Within PBEsol, TaNb3V2N6 in #156 (-0.75% biaxial strain in the (0001) plane) is found to have a computed E_gap of 0.0 eV.

Hf2ZrSnO8 in R3m was studied in r2SCAN, where its E_f equals -3.2 eV/atom.